r2SCAN meta-GGA run on VRh5Ga4 (Cmmm) finished: average volume per atom = 13.6 A^3/atom
r²SCAN+U run on Rb2NaNpCl6 (P21/c) finished: average volume per atom = 31.1 A^3/atom